Computed values

## cubic Y2O3 (Ia-3), diffusion of Y-site La via Y vacancies, path: the lowest for long-range travel, charge -3
HSE06 results
remark: a rival form or path lies close; not checked against measurements
lowest principal component of the activation elastic dipole tensor, transition state minus the orientation average of the ground state (positive if the crystal expands): -11.5 eV
ΔP2 (ΔP1 ≤ ΔP2 ≤ ΔP3), principal values of the saddle-point elastic dipole minus the orientation-averaged ground-state dipole, positive = expansive: -1.0 eV
max. principal value of the migration dipole tensor, transition state minus orientational average of the ground state (> 0 for expansion): 11.6 eV

## amorphous mixed oxide of indium, gallium and zinc in the atomic proportions 1:3:6, Zn atom (bonded to 4 O at 1.91 to 2.10 Å), melt-quench model no. 7, without defects
LAK on r2SCAN geometries results
remark: such values missed their lab check; a learned potential made the glass
C_Q(⁶⁷Zn): 25.6 MHz

## m-Hf0.5Zr0.5O2 (001) slab in vacuum (P21/c, 6 cation layers), Hf and Zr on alternating planes, 2×1 lateral cell, bare faces, 1 Ba_Hf + 1 V_O in each 53 Å² cell, dopants in the first subsurface cation plane of the face that had the lower vacuum level prior to doping
PBEsol on r2SCAN+rVV10 geometries results
remark: the same calculation in r2SCAN+rVV10 missed its lab check
Ba segregation energy with respect to the film middle (negative = segregation favored): -1.095 eV per Ba

## RuTi (Pm-3m), Ir migration by the vacancy mechanism, on Ru's site, paired with a vacancy of Ru
PBEsol on r2SCAN geometries results
remark: not checked against measurements; an upper bound; activation energies built on it missed their lab check
migration barrier in all three dimensions: 4.53 eV
highest saddle-point energy for solute jumps, relative to the most stable solute–vacancy pair: 3.89 eV

## reaction Al(CH3)* → Al* + CH3* on Al-terminated γ-TiAl(110) precovered with 15.3 Al per nm², simulation cell of 1.37 nm² in the surface plane
RPBE//rev-vdW-DF2 results
remark: this method puts whole depositions too far uphill
reaction energy for separately adsorbed reactants and products: -0.05 eV

## wurtzite AlN (P63mc), C on N's site next to Zr on Al's site, charge -1, spin 1/2, about Cs symmetry
PBEsol on HSE06 geometries results
total spin-up minus spin-down population of the Al atoms: 0.32 electrons
total spin-up minus spin-down population of the C atoms: 0.03 electrons
total spin-up minus spin-down population of the N atoms: 0.28 electrons
total spin-up minus spin-down population of the Zr atoms: 0.37 electrons

## H3PO4 etching of the Si–O bond of Si(CH3)2–O in the cyclic cluster Si(CH3)2O(SiH2O)2 modelling a low-k organosilicate, in aqueous solution, 3 extra explicit H2O, [etchant] = 1 M, direct route, no adduct
B3LYP-D4/C-PCM results
remark: this method missed its lab check
ΔG(lower → upper point) at T = 25 °C using the barrier-determining pair from ωB97M-V: 103.0 kJ/mol

## a-Hf2Si2O5N2, reaction Si-N + HBr → Si-Br + H-N of one molecule with one Si-N bond, at one Si–N bond (1.69 Å) chosen for its low-lying transition state, where the attacked Si has 3 O and 1 N neighbors and the leaving N has 1 Si and 3 Hf, at 95°, 97° and 138° to the bond
r2SCAN on r2SCAN+rVV10 geometries results
remark: the same calculation in r2SCAN+rVV10 missed its lab check on reaction energies; a learned potential made the glass; the search is unsure in glasses with a metal; the molecule splits at another bond first; the attacked bond doesn't fully break
reaction energy ΔE referenced to the isolated molecule and the bare glass, negative if favorable: 0.49 eV

## amorphous mixed oxide of indium, gallium and zinc in the atomic proportions 1:1:4, Zn atom (bonded to 4 O; 3.70 Å from the defect) at an O vacancy (charge 0; the missing O was bonded to 2 Ga and 2 Zn; nearest metals Ga at 1.5 Å, Ga at 1.6 Å, Zn at 2.5 Å, Zn at 2.8 Å and Zn at 3.3 Å)
r²SCAN results
remark: such values missed their lab check; a learned potential made the glass; includes a lasting rearrangement of the glass
C_Q(⁶⁷Zn): 14.4 MHz
EFG asymmetry parameter η: 0.22

## H-terminated Si(110) (apart from the reaction site), band of the bend of SiH bonded to Ge and two Si (2 modes per cell) beside the reacting site before the step PH3(g) → PH2* + H* (at two bonded surface atoms (bare Ge and bare Ge)), lateral cell size 1.3 nm²
PBEsol results
intensity-weighted mean harmonic frequency: 578 cm-1

## gaseous AsH2(NCO), name: (isocyanato)arsine
binary-encounter-Bethe (BEB) theory on G0W0 levels//ωB97X-D3(BJ) results
remark: not checked against measurements
electron-impact ionization rate constant (Maxwellian EEDF, Te = 2 eV): 1.8e-16 m³/s
electron-impact ionization rate constant (Maxwellian EEDF, Te = 3 eV): 1.6e-15 m³/s
electron-impact ionization rate constant (Maxwellian EEDF, Te = 5 eV): 1.1e-14 m³/s
electron-impact ionization rate constant (Maxwellian EEDF, Te = 10 eV): 6e-14 m³/s

## a shorted capacitor of polar (Pca21) HfO2 (111) between Ru(0001) electrodes, 6 cation planes thick, hcp Ru strained to fit the film, abrupt single-domain model, polarization counted from cubic fluorite, with 1/2 O added and 1/2 H added for each outermost cation at its top interface, polarized toward the top interface, planes counted from the interface that the polarization points away from
r2SCAN+rVV10 results
remark: not checked against measurements
layer-projected DOS at the Fermi energy, cation layer 1: 0.092 per eV per cation
layer-projected DOS at the Fermi energy, cation layer 2: 0.0048 per eV per cation
layer-projected DOS at the Fermi energy, cation layer 3: 0.00023 per eV per cation
layer-projected DOS at the Fermi energy, cation layer 4: 0.00011 per eV per cation
layer-projected DOS at the Fermi energy, cation layer 5: 0.0018 per eV per cation
layer-projected DOS at the Fermi energy, cation layer 6: 0.044 per eV per cation